First-principles data

tetragonal silver indium disulfide, under biaxial strain of -3% in the (110) plane, other dimensions fixed / SevenNet-l3i5 (machine-learned potential) / elastic strain energy 18.41 meV/atom / ⟨σ∥⟩ (tension positive) -4.145 GPa
BaPbTi2O6 (Pmm2), +1.6% biaxial strain in the (010) plane / GGA-PBEsol / elastic strain energy 3.228 meV/atom / ⟨σ∥⟩ (tension positive) 2.751 GPa
Cd₄Zn₄STe₇ (No. 8), under biaxial strain of +2% in the (100) plane / MACE-MPA-0+D3(BJ) (machine-learned potential) / elastic strain energy 4.005 meV/atom / ⟨σ∥⟩ (tension positive) 1.037 GPa
InAlPSb (No. 160), under biaxial strain of +1% in the (0001) plane / GGA-PBEsol / elastic strain energy 2.039 meV/atom / ⟨σ∥⟩ (tension positive) 1.202 GPa
Cs₂SnGeBr₆ (No. 123), sheared by +1.5% between the [100] and [001] axes / MACE-MPA-0 (machine-learned potential) / elastic strain energy -3.527 meV/atom / shear stress 0.100 GPa
PdNiGe₂ (No. 31), under biaxial strain of +1.5% in the (001) plane / PET-OMat-S (machine-learned potential) / elastic strain energy 3.202 meV/atom / ⟨σ∥⟩ (tension positive) 2.182 GPa
Y₃BiO₄Se₂ (No. 38), under biaxial strain of +1% in the (010) plane / r2SCAN meta-GGA / elastic strain energy 1.733 meV/atom / ⟨σ∥⟩ (tension positive) 1.709 GPa
WMoSSe₃ (No. 156), under biaxial strain of +2% in the (0001) plane / CHGNet 0.3.0+D3(BJ) (machine-learned potential) / elastic strain energy 10.30 meV/atom / ⟨σ∥⟩ (tension positive) 4.244 GPa
HfZrTi₂O₈ (No. 82), under biaxial strain of +1.5% in the (001) plane, other dimensions fixed / MACE-MPA-0 (machine-learned potential) / elastic strain energy 7.947 meV/atom / ⟨σ∥⟩ (tension positive) 7.481 GPa
Co₃Ge₂S₂ (No. 166), uniaxial strain ∥ [0001]: -2.4% / PET-OMat-S (machine-learned potential) / elastic strain energy 4.773 meV/atom / tension-positive uniaxial stress -4.655 GPa
In₃AlAs₄ (No. 160), under biaxial strain of -2.4% in the (0001) plane, other dimensions fixed / PET-MAD-S 1.6 (machine-learned potential) / elastic strain energy 14.34 meV/atom / ⟨σ∥⟩ (tension positive) -3.756 GPa
CSi9 (I-4), +1.5% shear strain between [100] and [001] / Tersoff (force field) / elastic strain energy 0.975 meV/atom / shear stress 1.203 GPa
HfSe2, sheet, -1% biaxial strain in its plane / PET-OMAD-S (machine-learned potential) / elastic strain energy 2.319 meV/atom / mean normal membrane stress (tension positive) -1.005 N/m
Li₄TeO₅ (No. 2), under biaxial strain of -3% in the (010) plane / MACE-MPA-0 (machine-learned potential) / elastic strain energy 10.85 meV/atom / ⟨σ∥⟩ (tension positive) -6.274 GPa
FeLa₂BiO₆ (No. 148), under uniaxial strain of +1.6% in the [1-100] direction, other dimensions fixed / MACE-MPA-0 (machine-learned potential) / elastic strain energy 2.250 meV/atom / tension-positive uniaxial stress 3.021 GPa
ilmenite-type manganese metastannate, uniaxial strain ∥ [1-100]: +1.5% / rigid-ion Morse (force field) / elastic strain energy 1.705 meV/atom / tension-positive uniaxial stress 2.988 GPa